Calculated properties

| formula | symmetry | case | expt. | functional | remark | E_vac − EF [eV] |
|---|---|---|---|---|---|---|
| tetragonal LaNi₂As₂(100) | P4/nmm | d_slab = 8.5 Å | - | DFT (PBE) | - | 3.99 |
| orthorhombic RbCuBr₃(010) | Pbcn | d_slab = 12.2 Å | - | DFT (PBEsol) | not the ground state | 4.92 |
| cubic HfP(001) | Fm3̄m | d_slab = 13.1 Å | - | DFT (PBEsol) | - | 3.83 |
| orthorhombic ordered NiGe₀.₅Si₀.₅(100) | Pmn2₁ | d_slab = 8.4 Å | - | DFT (PBE) | - | 4.72 |
| BiSbTe₃ | - | neutral tellurium antisite on the bismuth site (TeBi) in a sheet, 35-atom simulation cell | - | PBEsol+D3(BJ) | - | 4.33 |
| CoNiAl2 | - | (110) film, about 10 Å thick, with Mn for the outermost Al | - | DFT (PBE) | - | 4.75 |
| rhombohedral Sb | R-3m | (0001) surface, 18.4 Å film | Sb (R-3m): work function 4.63 eV (clean surface in vacuum) | PBEsol+SOC | doubtful: the k-mesh, or the interpolation on it, may be too coarse | 4.29 |
| orthorhombic ordered WSi₁.₅Ge₀.₅(010) | Amm2 | d_slab = 6.9 Å | - | DFT (PBEsol) | - | 4.42 |
| Pb₃SiC₂ | - | neutral lead antisite on the silicon site (PbSi) in a sheet, 24-atom simulation cell | - | DFT (PBEsol) | doubtful | 4.21 |
| NaO2 | - | (010) film, about 8 Å thick, with C for the outermost O | - | DFT (r2SCAN) | - | 3.08 |
| tetragonal LiAg(001) | I4₁/amd | d_slab = 4.5 Å | - | PBEsol+D3 | - | 3.36 |
| orthorhombic CrNb₂CN₂(010) | Imm2 | d_slab = 8.6 Å | - | DFT (r2SCAN) | - | 3.40 |